Ti6IrPd (I4/mmm) | HSE12s | average DOS within approximately ±0.2 eV of the Fermi level 0.913 states/eV per atom
Cd3Au2Zn (P4/mmm) | r²SCAN | average DOS within approximately ±0.2 eV of the Fermi level 0.271 states/eV per atom | direction-averaged Drude plasma frequency 7.814 eV | ab-plane unscreened plasma frequency 8.058 eV | Drude plasma energy ħω_p along the c axis 7.302 eV | directionally averaged resistivity–mean free path product 10.82 10⁻¹⁶ Ω m² | resistivity–mean free path product in the basal plane 10.20 10⁻¹⁶ Ω m²
Ti4Ru3Ag (Pmmm), in the Ti4Ru3Cu lattice | HSE12s+SOC | average DOS within approximately ±0.2 eV of the Fermi level 0.522 states/eV per atom
Sn5Ge2Si3 (Imm2), -1.6% biaxial strain in the (100) plane | GGA-PBEsol | average DOS within approximately ±0.2 eV of the Fermi level 0.131 states/eV per atom | strain-induced change in total energy 3.670 meV per atom | average in-plane normal stress (+ tensile, − compressive) -1.335 GPa
Ti3GaC (Cmcm), -2.4% strain applied along the [001] axis | AM05 | average DOS within approximately ±0.2 eV of the Fermi level 0.708 states/eV per atom
ZrTiAg2Si4 (P4mm) | vdW-DF3-opt2 | average DOS within approximately ±0.2 eV of the Fermi level 0.413 states/eV per atom
Rh2CuSi (P4/mmm) | GGA-PBEsol | average DOS within approximately ±0.2 eV of the Fermi level 0.407 states/eV per atom | Fermi velocity averaged over the Fermi surface 4.600 10⁵ m/s | arithmetic mean of the Voigt and Reuss shear moduli 88.68 GPa | VRH Young's modulus 235.5 GPa | elastic stiffness coefficient c11 359.7 GPa | elastic stiffness coefficient c12 183.4 GPa
MgRh2NiC (P4/mmm), -1.6% biaxial strain in the (110) plane | LAK | average DOS within approximately ±0.2 eV of the Fermi level 0.238 states/eV per atom
1T-TiSe2 (P-3m1), [1-100], [0001] shear strain component = +1.5% | r²SCAN | average DOS within approximately ±0.2 eV of the Fermi level 0.233 states/eV per atom | Fermi velocity averaged over the Fermi surface 3.272 10⁵ m/s
NbAl7 (Fm-3m) | GGA-PBEsol | average DOS within approximately ±0.2 eV of the Fermi level 0.585 states/eV per atom | arithmetic mean of the Voigt and Reuss shear moduli 32.18 GPa | VRH Young's modulus 87.63 GPa | elastic stiffness coefficient c11 134.9 GPa | elastic stiffness coefficient c12 90.83 GPa | elastic stiffness coefficient c44 41.47 GPa
RuRh4Al5 (P4/m) | GGA-PBEsol | average DOS within approximately ±0.2 eV of the Fermi level 0.159 states/eV per atom | arithmetic mean of the Voigt and Reuss shear moduli 123.6 GPa | VRH Young's modulus 311.2 GPa | elastic stiffness coefficient c11 381.4 GPa | elastic stiffness coefficient c12 130.0 GPa | elastic stiffness coefficient c13 134.7 GPa
FeB (P-6m2), +2.25% biaxial strain in (11-20), no Poisson relaxation | r²SCAN | average DOS within approximately ±0.2 eV of the Fermi level 0.434 states/eV per atom | Fermi velocity averaged over the Fermi surface 3.697 10⁵ m/s | strain-induced change in total energy 18.80 meV per atom | average in-plane normal stress (+ tensile, − compressive) 15.82 GPa
La2Rh3Al (R-3m) | r²SCAN | average DOS within approximately ±0.2 eV of the Fermi level 0.371 states/eV per atom | direction-averaged Drude plasma frequency 3.612 eV | ab-plane unscreened plasma frequency 3.442 eV | Drude plasma energy ħω_p along the c axis 3.932 eV | directionally averaged resistivity–mean free path product 19.97 10⁻¹⁶ Ω m² | resistivity–mean free path product in the basal plane 21.33 10⁻¹⁶ Ω m²
CaLuRh2 (P4/mmm) | r²SCAN (remark: doubtful) | average DOS within approximately ±0.2 eV of the Fermi level 0.368 states/eV per atom | Fermi velocity averaged over the Fermi surface 6.828 10⁵ m/s
WMo2Ru5 (Fmm2) | BEEF-vdW | average DOS within approximately ±0.2 eV of the Fermi level 0.826 states/eV per atom
IrPdCuGa (F-43m), -2% isotropic strain within the (001) plane | rSCAN | average DOS within approximately ±0.2 eV of the Fermi level 0.320 states/eV per atom | Fermi velocity averaged over the Fermi surface 6.251 10⁵ m/s | strain-induced change in total energy 6.159 meV per atom | average in-plane normal stress (+ tensile, − compressive) -3.306 GPa
PtZn3 (I4/mmm) | optB86b-vdW | average DOS within approximately ±0.2 eV of the Fermi level 0.230 states/eV per atom | Fermi velocity averaged over the Fermi surface 9.580 10⁵ m/s
Hf2PdAg (Fm-3m) | BEEF-vdW | average DOS within approximately ±0.2 eV of the Fermi level 1.178 states/eV per atom | Fermi velocity averaged over the Fermi surface 3.545 10⁵ m/s
MnNi2CuN (P4/mmm) | GGA-PBEsol (remark: not the ground state) | average DOS within approximately ±0.2 eV of the Fermi level 0.832 states/eV per atom | degree of spin polarisation around EF -8.49 % | arithmetic mean of the Voigt and Reuss shear moduli 65.40 GPa | VRH Young's modulus 174.0 GPa | elastic stiffness coefficient c11 371.9 GPa | elastic stiffness coefficient c12 137.0 GPa
beta-MoB | HSE06 | average DOS within approximately ±0.2 eV of the Fermi level 0.341 states/eV per atom | Fermi velocity averaged over the Fermi surface 7.471 10⁵ m/s
PtNi2Al (I-4m2) | r²SCAN+SOC | average DOS within approximately ±0.2 eV of the Fermi level 0.946 states/eV per atom | largest local magnetic moment (spin contribution) 0.520 Bohr magnetons | largest single-atom μ_orb (magnitude) 0.046 Bohr magnetons
In4N3Sb (P3m1) | BEEF-vdW | average DOS within approximately ±0.2 eV of the Fermi level 0.191 states/eV per atom
LaAu2Zn2 (I4/mmm), +1% strain applied along the [001] axis | HSE06 | average DOS within approximately ±0.2 eV of the Fermi level 0.487 states/eV per atom
MoAl2 (Cmmm) | MN15-L | average DOS within approximately ±0.2 eV of the Fermi level 0.658 states/eV per atom